Simulation summary

amorphous Al2O3 with 7.2 OH per nm², reaction OH* + imidazole → N2C3H3* + H2O, 1.11 nm² cell; HSE06-D3(BJ)//r2SCAN+rVV10 (remark: r2SCAN+rVV10 missed its lab check on barriers; one patch of a glass that a learned potential made; other bonds change too; the slab has a lower form); activation barrier from the adsorbed state: 1.42 eV; transition-state energy relative to the separated reactants: -0.09 eV
clean InAs(001)-β2(2×4), reaction 2 As (top layer) → As2(g) + a dimer vacancy (desorption of a group V dimer) at the two atoms of one dimer (bare As and bare As), the dimer is a top one, 2.96 nm² cell; RPBE//r2SCAN+rVV10 (remark: not checked against measurements; for the first to leave a perfect terrace; no saddle was found); reaction barrier: 1.95 eV
amorphous Ta2O5 with 4.7 OH per nm², reaction SiMe2(NMe2)2 → SiMe2(NMe2)* + NMe2* (SiMe2(NMe2)2 = bis(dimethylamino)dimethylsilane), 1.27 nm² cell; optB88-vdW//r2SCAN+rVV10 (remark: r2SCAN+rVV10 missed its lab check on barriers; one patch of a glass that a learned potential made; the slab has a lower form); activation barrier from the adsorbed state: 0.98 eV; transition-state energy relative to the separated reactants: -0.53 eV
Br-covered Ge(001)-2×1, reaction H2(g) + Br* → H* + HBr(g) (exchange with a surface group; the two bonds swap partners) at a surface Ge atom, 2.56 nm² cell; ωB97M-V//r2SCAN+rVV10 (remark: not checked against measurements); activation energy from the adsorbed state: 1.91 eV; transition-state energy relative to the separated reactants: 1.86 eV; activation energy of the reverse reaction starting from the adsorbed products: 1.40 eV